Computed values

PtPdSn8 in C222, [100] axis strained uniaxially by +2% by GGA-PBEsol -> average volume per atom 24 Å³ per atom
Pb4P in I4/mmm by GGA-PBE (remark: without LO-TO splitting) -> highest optical phonon frequency at Γ 120 cm⁻¹
CsCl-type RuSi in Pm-3m by PW91 -> ΔHf -0.6 eV/atom; vs experimental value: RuSi (phase not stated): formation enthalpy -15.9 kcal/mol (298 K)
CrNiB8 in C2/m by PET-OMat-S (machine-learned potential) -> average volume per atom 8 Å³ per atom
Pd4Se in P-42_1c, [001] axis strained uniaxially by +0.5% by GGA-PBE -> average volume per atom 16 Å³ per atom
cubic strontium titanate in Pm-3m by LDA -> total (electronic + ionic) dielectric constant 870; vs experimental value: static permittivity 310 (300 K, at 10-1000 GHz)
hafnium disulfide (HfS2), 2D form, using the HfSe2 cell parameters by HSE06 -> computed bandgap 2.5 eV
Hf3VS8 in P2/m by LDA -> density of states within about 0.4 eV of the Fermi energy 0.323 states/eV per atom, spin polarisation in the vicinity of the Fermi level 61.61 %, maximum site-projected spin moment 0.969 μ_B
Bi3SbS3Te3 in R3m, [1-100] axis strained uniaxially by +2% by PBE+D3(BJ) -> lattice parameter along the a axis 4.218 Å, lattice parameter c 56.98 Å, calculated density 7.058 g cm⁻³, mean nearest-neighbor separation 2.900 Å, shortest center-to-vertex distance in the Bi coordination polyhedron 2.750 Å, distance from Bi to its farthest first-shell neighbor 3.220 Å
ZnNi2O4 in Fd-3m by GGA-PBEsol (remark: doubtful: the average over energy may be far from the value at the Fermi level itself, and can even change the other way) -> spin polarisation in the vicinity of the Fermi level 83.52 %
TaMoCo6 in P-6m2 by LDA -> density of states within about 0.2 eV of the Fermi energy 0.938 states/eV per atom
ordered Al0.5In1.5O3 in R3 by GGA-PBEsol -> calculated density 6.710 g cm⁻³, mean nearest-neighbor separation 1.996 Å, lattice parameter along the a axis 5.337 Å, lattice parameter c 14.07 Å, average In-site bond length (6 nearest neighbors) 2.194 Å
gamma-Ca2SiO4 in Pnma, -4.5% biaxial strain in the (001) plane, other dimensions held by HSE06@PBE -> computed bandgap 6.4 eV
alpha-silicon nitride by GGA-PBE -> lattice parameter along the a axis 7.809 Å, lattice parameter c 5.660 Å, calculated density 3.117 g cm⁻³, mean nearest-neighbor separation 1.739 Å, shortest interatomic distance involving Si 1.733 Å; vs experimental value: a = 7.748 Å (α, X-ray diffraction), density 3.19 g/cm³ (α, powder, X-ray density, X-ray diffraction)
In2AlPAs2 in I-4m2, using the In2GaPAs2 cell parameters by HSE06+D3(BJ) -> computed minimum vertical band gap 1.197 eV
MgB2I8 in P-3m1 by PET-OMat-S+D3(BJ) (machine-learned potential) (remark: without LO-TO splitting) -> highest optical phonon frequency at Γ 532 cm⁻¹